DFT results

Compound  System  Method  Remark  Result
Ge(111) surface with each topmost Ge atom bonded to one H atom  etch step (*Ge)3GeH + H2O(g) + NH3(g) → (*Ge)3Ge(OH) + H2(g) + NH3(g) (H2O replacing H, with NH3 as the proton's relay), computational cell spanning 1.25 nm² in the surface plane  r2SCAN+rVV10  -  Ge–O distance of the newly created bond at the product geometry 1.81 Å
amorphous Si2N2O (1.7 NH2/nm², 3.4 OH/nm², 3.4 NH/nm²)  reaction O-H* + Ge2H6 → O-GeH2(GeH3)* + H2, cell footprint 1.18 nm²  r2SCAN+rVV10  its edge-sharing tetrahedra may be unusually reactive; one patch of a glass that a learned potential made; the slab has a lower form  length of the Ge-O bond created by the reaction, measured in the product 1.83 Å
Si0.5Ge0.5(100)-(2×1), with one H on each dimer atom  etch step (*Ge)2(*SiH)GeH + H2O(g) → (*Ge)2GeH(OH) + *SiH2 (H2O breaking the Ge-Si dimer bond), simulation cell with a 1.22 nm² cross-section parallel to the surface  r2SCAN+rVV10  one random arrangement of the alloy  equilibrium length of the newly formed Ge-O bond in the optimized product structure 1.80 Å; equilibrium length of the newly formed Si-H bond in the optimized product structure 1.48 Å